Calculated properties

1. monoclinic Ag2MgSiSe3S (Pc, No. 7): HSE06 calculated direct gap E_g^dir 2.59 eV, bandgap calculated with spin–orbit coupling (SOC) 2.41 eV
2. EuPd2Al (Pnma): r²SCAN E_form -0.8 eV/atom
3. rhombohedral HgZnSeS (R3m, No. 160), (11-20) facet: RPBE energy of hydrogen adsorption with the revised Perdew–Burke–Ernzerhof (RPBE) functional 0.61 eV
4. Nb2BN (Cmcm): PBEsol average volume per atom 11 Å³/atom